## Eu₃Sn in Pm3̄m
DFT (r2SCAN) results
volume: 32.0 Å³/atom

## LaPS in Pnma
hybrid DFT (HSE06) results
theoretical least direct gap: 1.28 eV